Calculated properties

| formula | system | theory | remark | intrinsic coercive field from the path's steepest slope (forward) [MV/cm] | intrinsic coercive field from the path's steepest slope (backward) [MV/cm] |
|---|---|---|---|---|---|
| ZrO₂:Ca (Pca2₁, 9.38% cation-site substitution, 4.69% of O sites vacant for charge balance) | 0 GPa, one Zr₂₉Ca₃O₆₁ quasirandom supercell, spatially uniform +P to −P switching, cross-plane oxygen motion through Pbcm | DFT-PBEsol | the same calculation in r2SCAN+rVV10 missed its lab check; the polar phase is strongly distorted; includes an atom's hop to another site; real films switch at far lower fields | 17.6 | 19.7 |
| wz-AlN with a cation-site Lu concentration of 33.3% | biaxially strained (-1%) (0001) film, single Al₃₂Lu₁₆N₄₈ SQS, coherent polarization reversal through the layered hexagonal phase | DFT-PBEsol | the same calculation in r2SCAN+rVV10 missed its lab check; real films switch at far lower fields | 29.0 | 28.9 |
| Hf₀.₅Zr₀.₅O₂:Ba (Pca2₁, 3.12% cation-site substitution, 1.56% of O sites vacant for charge balance) | unstressed, one Zr₁₆Hf₁₅BaO₆₃ SQS, uniform polarization inversion, polar → tetragonal → reversed polar | DFT (LDA) | the same calculation in r2SCAN+rVV10 missed its lab check; real films switch at far lower fields | 11.4 | 4.9 |
| Pca2₁ HfO₂ with 6.25% Ce on the cation sites | ε = +2% (biaxial), (111) film, Hf₃₀Ce₂O₆₄ SQS supercell, uniform P reversal, oxygen moving across the cation planes via a Pbcm structure | DFT-PBEsol | the same calculation in r2SCAN+rVV10 missed its lab check; real films switch at far lower fields | 17.8 | 18.2 |
| Y,F-codoped polar orthorhombic ZrO₂ (Pca2₁) with Y on 6.25% of cation sites and F on 3.12% of anion sites | unstressed, one Zr₃₀Y₂O₆₂F₂ SQS, uniform polarization inversion, polar → tetragonal → reversed polar | DFT-r2SCAN | the same calculation in r2SCAN+rVV10 missed its lab check; real films switch at far lower fields | 9.5 | 8.6 |
| charge-compensated wurtzite Al₀.₈₃Sc₀.₁₇N with 2.08% of the cation sites and 2.08% of the N sites vacant | stress-free, single Al₃₉Sc₈N₄₇ special quasirandom structure, collective polarization reversal through the hexagonal-BN-like intermediate | DFT-r2SCAN | the same calculation in r2SCAN+rVV10 missed its lab check; real films switch at far lower fields | 17.3 | 19.5 |
| polar orthorhombic (Pca2_1) Hf₀.₅Zr₀.₅O₂, Gd on 6.25% of cation sites, Ge on 3.12% of cation sites, compensating O vacancies on 1.56% of O sites | at zero stress, one Zr₁₅Hf₁₄Gd₂GeO₆₃ SQS realization, spatially uniform switching, roles of polar and spacer layers exchanged | DFT-r2SCAN | the same calculation in r2SCAN+rVV10 missed its lab check; real films switch at far lower fields | 7.6 | 5.2 |
| wz-ZnO with a cation-site Be concentration of 16.7% | stress-free, single Zn₄₀Be₈O₄₈ special quasirandom structure, collective polarization reversal through the hexagonal-BN-like intermediate | DFT (LDA) | the same calculation in r2SCAN+rVV10 missed its lab check; real films switch at far lower fields | 25.7 | 25.9 |
| wz-GaN with a cation-site La concentration of 16.7% | biaxially strained (+1%) (0001) film, single Ga₄₀La₈N₄₈ SQS, coherent polarization reversal through the layered hexagonal phase | DFT-r2SCAN | the same calculation in r2SCAN+rVV10 missed its lab check; real films switch at far lower fields | 35.4 | 36.1 |
| ZrO₂:Ba (Pca2₁, 3.12% cation-site substitution, 1.56% of O sites vacant for charge balance) | (001) film, -2% biaxial strain, Zr₃₁BaO₆₃ SQS cell, homogeneous polarization switching with polar and spacer layers interchanged | r2SCAN+rVV10 | this method missed its lab check; real films switch at far lower fields | 11.1 | 8.1 |
| ZrO₂:Zn (Pca2₁, 3.12% cation-site substitution, 1.56% of O sites vacant for charge balance) | unstressed, one Zr₃₁ZnO₆₃ SQS, uniform polarization inversion, polar → tetragonal → reversed polar | DFT-r2SCAN | the same calculation in r2SCAN+rVV10 missed its lab check; real films switch at far lower fields | 7.9 | 6.3 |
| polar orthorhombic (Pca2_1) HfO₂, Sc on 6.25% of cation sites, compensating O vacancies on 1.56% of O sites, uncompensated O vacancies on 3.12% of O sites | 0 GPa, one Hf₃₀Sc₂O₆₁ quasirandom supercell, spatially uniform +P to −P switching, cross-plane oxygen motion through Pbcm | DFT (LDA) | the same calculation in r2SCAN+rVV10 missed its lab check; real films switch at far lower fields | 17.4 | 16.8 |